DFT results

Formula & Symmetry & System & Method & Average DOS within approximately ±0.2 eV of the Fermi level [states/eV per atom] \\
\hline
Ti3InN & C2/m & (100) surface, 8.9 Å film & WC & 0.964 \\
heazlewoodite-type nickel subselenide (0001) surface & - & 9.5 Å thick film & r²SCAN & 0.823 \\